Simulation summary

TaPtCu4 (F-43m), Ni substituting for Cu, 1 in 16 by HSE06 → average DOS within approximately ±0.4 eV of the Fermi level 0.340 states/eV per atom